Simulation summary

Formula	Symmetry	Theory	Remark	E_mix (ref. MgHgTe2 and MgHgSe2, both Pmn21) [meV per atom]
Mg2Hg2TeSe3	Pm, no. 6	HSE12s	doubtful: it includes the strain energy of another functional's geometry	29.13